## (110)-oriented Pd4B surface (C2/c, No. 15)
DFT (r2SCAN) results
specific surface energy: 1.60 J/m²